DFT results

HSE06-D3(BJ)//r²SCAN+rVV10 run on silicon (100) surface in the 2×1 reconstruction with one chlorine atom at each end of every dimer, etch step (*Si)2(*SiCl)CCl + HCl(g) → (*Si)(*SiCl)CHCl + *SiCl (HCl breaking the C-Si back bond; C in place of the reacting Si atom), 1.18 nm² cell (remark: not checked against measurements) finished: energy change on adsorption of the intact reactant (negative if bound) = -0.17 eV, energy change on forming the product from the separated reactants = -0.28 eV